First-principles data

bare monoclinic HfO2(001), surface Hf atom (bonded to 6 O; 0.9 Å below the adsorbate-free surface's top heavy atom) beside reacted MeOH (split into CH3O (on Hf) and H (on O)), coverage 0.95 per nm²; r²SCAN ΔSCF on r²SCAN+rVV10 geometries (remark: its lab check passed, but had no case like this; the surface is metastable, as it has a lower form; other products may be lower; less sure for a transition metal in a compound); Hf 4f7/2 binding energy shift relative to the substrate peak 0.11 eV; initial-state Hf 4f7/2 chemical shift referenced to the substrate signal -0.08 eV; final-state component of the Hf 4f7/2 CLS (referenced to the substrate line) 0.19 eV